{"compound": "lithium (Li)", "space_group": "No. 225", "system": "(0 0 1) slab, 8.6 Å thick", "method": "MEAM (force field)", "surface energy γ [J/m2]": 0.41}
{"compound": "Al8PAs7", "space_group": "Cm", "method": "GFN1-xTB (tight binding)", "speed of sound (shear waves, polycrystal) [km s⁻¹]": 2.786, "Debye temperature (elastic) [K]": 333.2}
{"compound": "Al3In2ScN6", "space_group": "No. 157", "system": "(10-10) slab, 14.8 Å thick", "method": "PBEsol", "surface energy γ [J/m2]": 1.49}
{"compound": "Cu6BrF2I3", "space_group": "No. 157", "method": "PBEsol", "remark": "doubtful: the cell and its end members may not have kept one structure", "ΔE_mix vs. P3m1 Cu2BrI and P3m1 Cu2FI [meV/atom]": 32.96}
{"compound": "GeSi3O8", "space_group": "P-4", "system": "Al substituting for Si (site 2 of 2), 1 in 6", "method": "PBE", "total spin moment per cell [μB]": 1, "maximum spin magnetic moment on a single atom [μB]": 0.135}
{"compound": "CoMgO2", "space_group": "No. 31", "system": "(1 0 0) slab, 9.8 Å thick", "method": "PBE0", "remark": "not the ground state", "calculated band-gap energy [eV]": 3.72}
{"compound": "Al4SiO8", "space_group": "C2/m", "system": "(001) surface, 7.4 Å film", "method": "PBE", "mean nearest-neighbour (NN) spacing [Å]": 1.788, "slab thickness between the outermost nuclei [Å]": 6.692, "minimum interatomic distance [Å]": 1.737}
{"compound": "LuNbO4", "space_group": "P2/c", "system": "(001) surface, 5.2 Å film", "method": "PBE", "surface energy γ [J/m2]": 0.79}